[RPBE//rev-vdW-DF2] the reaction HI* → H* + I* on Ru(0001) precovered with 2.9 PF3 per nm², 1.02 nm² cell (remark: the clean surface's value is doubtful; the saddle is mainly another motion than the bond's breaking): transition-state destabilization relative to the clean surface, both energies referenced to the gas (positive = less stable) = 0.04 eV
[r2SCAN+rVV10] rocksalt-structured ZnO with 25% of its cation sites taken by Li and 25% by Y, unstressed, disorder represented by a single Zn24Li12Y12O48 quasirandom cell: effective coordination number (ECN) of O = 5.4, average bond length lav of O = 2.172 Å
[DFT-PBEsol] hydroxylated α-cristobalite SiO2(101) (single silanols, 4.9 OH/nm²), band of the bend of OH bonded to Si (mixed with the Si-O stretch of OH bonded to Si; 2 modes per cell) at the reacting site before the step O-SiMe3* + GaMe3 → O-GaMe2* + SiMe4 (earlier: SiMe3(NMe2) binds at O-H and loses NMe2 as HNMe2), 1.6 nm² per periodic cell (remark: not checked against measurements): infrared intensity per cell for polarization perpendicular to the surface = 200 km/mol
[optB88-vdW//rev-vdW-DF2] the reaction SiFI3* → SiFI2* + I* on Si/Ti-terminated C54-TiSi2(131) (axes a < b < c) (remark: the same calculation in rev-vdW-DF2 missed its lab check; an adsorbate has partly split; close to its periodic image, so may depend on the cell's size; it probably has a faster way to split; no saddle, as the path falls straight to the products; the top lies below the separated reactants or products): energy barrier of the proposed pathway from the adsorbed reactant = -0.04 eV
[ωB97M-V/SMD//B3LYP-D4] transformation of Si(OH)3(Ge(SiH3)3) into Si(OH)4 and GeH(SiH3)3 by reaction with H2O under aqueous conditions, purely implicit solvation in pure water, undissociated molecules at 1 M (remark: checked against only a few measurements): ΔG at 25 °C = -99.3 kJ mol⁻¹, electronic reaction energy = -78.2 kJ mol⁻¹
[DFT-HSE06] N replacing O near the interface of an amorphous HfO2 layer on amorphous In3GaZn2O8, d_int = 0.5 Å (in a-In3GaZn2O8, from interface #1) (remark: one site in one model; a metastable level; the glass itself may hold the carrier; includes a wider rearrangement of the stack; this method missed its lab check): thermodynamic charge-state transition energy (+3/+2) measured from the valence band top of amorphous In3GaZn2O8 = 1.65 eV, thermodynamic charge-state transition energy (+2/+1) measured from the valence band top of amorphous In3GaZn2O8 = 1.54 eV
[DFT-PBEsol] β-Si3N4(0001) with surface densities of 6.0 nm⁻² for NH2 and 6.0 nm⁻² for NH, band of the N-H stretch of hydrogen-bonded NH2 bonded to Hf and Si (the higher in wavenumber of 2 such; one mode per cell) at the reacting site after the step N-HfCl(NH2)2* + NH3 → N-Hf(NH2)3* + HCl (earlier: HfCl4 binds at N-H and loses Cl as HCl, then NH3 replaces the grafted group's Cl with NH2, releasing HCl (twice)), 1.5 nm² per periodic cell (remark: not checked against measurements; the product may have lower forms): infrared intensity per cell for polarization perpendicular to the surface = 17 km/mol
[r2SCAN+rVV10//rev-vdW-DF2] the reaction Ru(Me-amd)2(CO)2* + H* → Ru(Me-amd)(CO)2* + HMe-amd* on Al/Ru-terminated RuAl(110), HMe-amd: N,N'-dimethylacetamidine, Me-amd: N,N'-dimethylacetamidinate (remark: this method puts whole depositions too far uphill; the slab's lower magnetic state isn't used): reaction energy with each species adsorbed separately = -0.21 eV
[DFT-r2SCAN] amorphous InZnO_x (In/Zn = 5/1), O atom (bonded to 4 In; 2.86 Å from the defect) at interstitial H (charge -1; as a hydroxyl; nearest metals Zn at 2.4 Å, In at 2.6 Å, In at 2.6 Å, In at 2.7 Å and In at 2.9 Å) (remark: not checked against measurements; a learned potential made the glass; metals trap two of the electrons, and in HSE06 such forms are almost never as stable as charge +1; includes a lasting rearrangement of the glass; without the cell's charged background, about 0.2 eV higher per unit of positive charge; with the core hole its sign may differ): initial-state O 1s core-level binding energy shift relative to the O average in the defect-free film = 0.30 eV, initial-state O 1s core-level binding energy shift relative to the same atom in the defect-free structure = 0.07 eV
[rev-vdW-DF2] reaction Al(CH3CH(CH2)CH3)(dmap)* → Al(dmap)* + CH3CH(CH2)CH3* on Al-terminated Ni2Al3(10-11), dmap: 1-dimethylamino-2-propoxide (remark: this method missed its lab check): reaction barrier measured from the adsorbed reactant = 1.02 eV
[binary-encounter-Bethe (BEB) theory on G0W0 levels//ωB97X-D3(BJ)] gaseous Te(NHMe)(NEtMe), name: (ethylmethylamido)(methylamido)tellurium (remark: not checked against measurements): electron energy at the peak of the ionisation cross section = 68 eV
[RPBE on rescaled r2SCAN geometries] single F atom inserted into amorphous Ta4N, mean of per-cell values, equilibrium occupation probability of 0.5 for the minimum-energy site, ideal gaseous F2 (remark: not checked against measurements; a most stable site has a host atom moved to another place, and a lower one may have been missed; a learned potential made the glass): common logarithm of the gas pressure p (bar) at 25 °C = -80.6, common logarithm of the gas pressure p (bar) at 100 °C = -62.7, common logarithm of the gas pressure p (bar) at 400 °C = -31.2
[ωB97M-V/C-PCM//B3LYP-D4] the aqueous cleavage of the Si-Si bond of SiH3-SiH3 (a cluster model of silicon) by water, 2 further explicit waters, in pure water, an alternative to the lowest path found, direct path with no adduct (remark: this method missed its lab check): ΔG‡ at 25 °C (maximum rise in G from the reactants or any prior minimum) = 166.5 kJ mol⁻¹
[PBEsol on r2SCAN geometries] Al1 Sc1 in Pm-3m, Cr diffusion by exchange with a vacancy, replacing scandium, with a scandium-site vacancy as its partner (remark: the same calculation in r2SCAN missed its lab check; the whole cell distorts, so it may depend on the cell's size; an upper bound): Q at fixed vacancy concentration = 1.54 eV
[rev-vdW-DF2] the reaction AlH(N(CH3)3)* → AlH* + N(CH3)3* on Al/Cu-terminated η2-CuAl(001) (axes b < c < a) (remark: this method puts whole depositions too far uphill): reaction energy with each species adsorbed separately = -0.16 eV
[DFT-r2SCAN] Mg1 O1, B-vacancy pair (B_Mg–v_O), charge +2, Cs symmetry, local vibrational mode: the highest of 4 (remark: its lab check passed, but had no case like this): isotopic shift Δν in the harmonic approximation (¹⁰B relative to ¹¹B at the B atom of the defect) = 42.0 cm-1, Δω_harm (¹⁶O → ¹⁸O at an O site 1.40 Å from the defect B) = -9.2 cm-1
[r2SCAN ΔSCF on r2SCAN+rVV10 geometries] fluorinated monoclinic HfO2(001), with 7.6 bridging F per nm², surface Hf atom (bonded to 4 O and 2 F, and to F of the adsorbate; 0.9 Å below the adsorbate-free surface's top heavy atom) beside reacted MoF6 (split into F5Mo (on Hf and O) and F (on Hf)), coverage 0.95 per nm² (remark: its lab check passed, but had no case like this; one of several forms of this termination; the surface is metastable, as it has a lower form; its calibration, in a metal, may not carry over; other products may be lower; less sure for a transition metal in a compound): binding energy Eb of the hafnium 4f7/2 level with respect to the vacuum level of the surface without adsorbates (calibrated to one measured line) = 23.31 eV
[r2SCAN with HSE06 band edges] C1 N4 Si2 in Aea2, Ba substituting for Si (Ba_Si), μ_Ba − μ_Ba(elemental) = -3.73 eV, μ_Si − μ_Si(elemental) = -2.98 eV (remark: the host itself is unstable; the chemical potentials are unsure; not converged with the cell's size; not checked against measurements): defect formation energy at the valence band maximum (q = 0) = 5.35 eV, defect formation energy at the valence band maximum (q = -1) = 6.71 eV, defect formation energy at the valence band maximum (q = -2) = 8.88 eV, formation energy with the Fermi level at midgap = 3.11 eV
[DLPNO-CCSD(T)/CBS//B3LYP-D4 plus ωB97M-V/SMD solvation] the aqueous cleavage of the Si-O bond of Si(OH)F2-OSiH3 (a cluster model of SiO2) by acid hydrolysis with H3O⁺, 1 further explicit water, etchant at 1 mol/L, associative path (remark: this method missed its lab check; with so few waters the separated reactants lie too high, so the etchant seems too reactive): Gibbs free energy of the reactant complex relative to the separated reactants at 25 °C = 29.8 kJ mol⁻¹, ΔG_TS1 relative to the sum of the isolated reactants (Si–O bond making, T = 25 °C) = 62.6 kJ mol⁻¹, free-energy difference at 25 °C (first intermediate, an adduct, minus separated reactants) = 60.0 kJ mol⁻¹, free energy of the hydrogen-transfer transition state TS2 with respect to the isolated reactants at 25 °C = 105.2 kJ mol⁻¹, G(INT2, adduct) − G(separated reactants) at 25 °C = 83.9 kJ mol⁻¹, TS3 free energy vs. free reactants (H transfer with Si-O bond rupture, 25 °C) = 86.7 kJ mol⁻¹
[RPBE//rev-vdW-DF2] the reaction Ir(MeCp)(chd)* → Ir(cyclo[C(CH2)CHCHCHCH])(chd)* + H* on Ir(211) precovered with 1.6 (MeCp) per nm², 1.82 nm² cell, chd: 1,3-cyclohexadiene (remark: an adsorbate's ring lies on the surface, and has nearly left its metal; the reactant is unbound in this method, so this means little): reaction barrier measured from the adsorbed reactant = 0.00 eV
[RPBE on r2SCAN geometries] C1 Mo2 in Pbcn, Pt impurity, element-rich limits at μi = μi(pure element) or where a vacancy formation energy reaches zero, other compounds neglected (remark: the same calculation in r2SCAN missed its lab check): activation energy for Mo-vacancy-mediated diffusion at equilibrium under Mo-rich conditions, referenced to the most stable site = 4.72 eV, activation energy for Mo-vacancy-mediated diffusion at equilibrium under C-rich conditions, referenced to the most stable site = 4.44 eV
[RPBE-D3//r2SCAN+rVV10] PH3 on α-Al2O3(0001) chlorinated to 5.1 terminal Cl per nm², with 5.1 bridging OH per nm², adsorbed as the whole molecule, 0.73 per square nanometre (remark: not checked against measurements): binding energy to the surface (negative if bound) = -0.33 eV
[HSE06 ΔSCF] amorphous InGaZnO4 with an amorphous Al2O3 overlayer, O atom (bonded to 1 Ga at 1.81 Å, 1 In at 2.06 Å and 1 Zn at 2.08 Å; 4.4 Å from the defect's centre; 4.9 Å into the amorphous InGaZnO4 from the interface) at a Ga vacancy with added 2 H (charge +1; 2.0 Å into the amorphous InGaZnO4 from the interface) in a stack (remark: atoms' shifts narrowly missed their lab check; one small model of the interface; includes a wider rearrangement of the stack): O 1s binding energy shift relative to the average inside the defect-free amorphous InGaZnO4 = -0.25 eV
[binary-encounter-Bethe (BEB) theory on G0W0 levels//ωB97X-D3(BJ)] gaseous MnEt(CO)4, name: tetracarbonyl(ethyl)manganese (remark: not checked against measurements): maximum total electron ionization cross section σ_max = 22.2 Å², electron energy at the peak of the ionisation cross section = 89 eV